Calculated properties

Crystal  Symmetry  expt.  Method  Result
EuO₆SiTe  P312  -  HSE06  computed lowest direct bandgap 0.63 eV
Cs₂SSe₂Si  C2/m  -  HSE06  computed lowest direct bandgap 3.69 eV; computed band-gap energy (incl. SOC) 3.60 eV
CuH  P63mc  -  HSE06  computed lowest direct bandgap 2.43 eV; computed band-gap energy (incl. SOC) 1.46 eV
ordered InAs₀.₅P₀.₅  I4̄2d  -  GW (G₀W₀@r2SCAN)  computed lowest direct bandgap 0.89 eV; quasiparticle residue at the top of the valence band 0.74; Z(CBM) 0.76; computed band-gap energy (incl. SOC) 0.83 eV; computed direct band gap with SOC 0.83 eV
Cl₈Co₂Rb₃  R3̄m  -  HSE06  computed lowest direct bandgap 0.15 eV
AlRbTe₂  I4/mcm  -  r2SCAN+rVV10  computed lowest direct bandgap 2.33 eV; computed band-gap energy (incl. SOC) 1.97 eV
calcium metaplumbate  Pnma  -  HSE06  computed lowest direct bandgap 1.71 eV; computed band-gap energy (incl. SOC) 1.70 eV; computed direct band gap with SOC 1.70 eV
Ce₄O₄S₄Ti  C2/m  -  HSE06  computed lowest direct bandgap 0.75 eV
cubic perovskite rubidium nickel fluoride  -  -  HSE06  computed lowest direct bandgap 6.15 eV
AuO₂Y  P6₃/mmc  -  r2SCAN  computed lowest direct bandgap 3.07 eV; computed band-gap energy (incl. SOC) 2.76 eV
AgBr₈CsIn₂  P3̄  -  r2SCAN+rVV10  computed lowest direct bandgap 2.37 eV
AuBiO₂  C2/m  -  HSE06  computed lowest direct bandgap 2.61 eV; computed band-gap energy (incl. SOC) 1.59 eV; computed direct band gap with SOC 2.20 eV
filled skutterudite Fe₄NpP₁₂  -  -  HSE06  computed lowest direct bandgap 0.78 eV
MoO₈TlW₂  P3̄m1  -  HSE06  computed lowest direct bandgap 2.88 eV
AmO₆Ra₂Yb  Fm3̄m  -  HSE06  computed lowest direct bandgap 3.08 eV
AuBaLaTe₃  Cmcm  -  HSE06  computed lowest direct bandgap 1.69 eV; computed band-gap energy (incl. SOC) 1.17 eV; computed direct band gap with SOC 1.48 eV
BaPu(BO3)2  R-3  -  HSE06  computed lowest direct bandgap 2.90 eV
LiThNSe  R-3m  -  r2SCAN  computed lowest direct bandgap 2.30 eV; computed band-gap energy (incl. SOC) 2.00 eV
Cr₂MnO₆Zn  R3  -  HSE06  computed lowest direct bandgap 2.91 eV
F₈HgSrZn₂  I4̄  -  r2SCAN  computed lowest direct bandgap 3.79 eV; computed band-gap energy (incl. SOC) 3.44 eV
Al2Se3  P21/c  Al2Se3 (defect wurtzite, P63mc): band gap 3.1 eV (300 K); Al2Se3 (wurtzite, P63mc): band gap 3.1 eV (298 K)  HSE06  computed lowest direct bandgap 3.47 eV; computed band-gap energy (incl. SOC) 3.46 eV
Cr₂O₈Sr₃  P1̄  -  HSE06  computed lowest direct bandgap 2.30 eV
CuOScTe  P4/nmm  -  HSE06  computed lowest direct bandgap 1.90 eV; computed band-gap energy (incl. SOC) 1.20 eV; computed direct band gap with SOC 1.66 eV
GdHfF7  P21  -  HSE06  computed lowest direct bandgap 9.20 eV; computed band-gap energy (incl. SOC) 8.90 eV
Ca₃Ce₂P₆Ti  C2/m  -  HSE06  computed lowest direct bandgap 1.17 eV; computed band-gap energy (incl. SOC) 0.57 eV
Ba₃Ge₄La₂  P2₁/c  -  r2SCAN  computed lowest direct bandgap 0.19 eV
CoF₂O₃W  Cmcm  -  r2SCAN+U  computed lowest direct bandgap 3.26 eV; computed band-gap energy (incl. SOC) 3.23 eV
Ba₃CrO₉Pu₂  P3̄m1  -  r2SCAN  computed lowest direct bandgap 0.31 eV; computed band-gap energy (incl. SOC) 0.29 eV
ordered Mg₀.₅Zn₀.₅Fe₂O₄  R3m  -  HSE06  computed lowest direct bandgap 3.22 eV
AsGe₃P₂  C2/m  -  HSE06  computed lowest direct bandgap 1.24 eV; computed band-gap energy (incl. SOC) 1.08 eV
Ca₃Ge₄  P6₃/m  -  HSE06  computed lowest direct bandgap 0.76 eV; computed band-gap energy (incl. SOC) 0.70 eV
lutetium scandate  P6₃cm  -  GW (G₀W₀@r2SCAN)  computed lowest direct bandgap 5.63 eV; quasiparticle residue at the top of the valence band 0.78; Z(CBM) 0.81; computed band-gap energy (incl. SOC) 5.48 eV; computed direct band gap with SOC 5.48 eV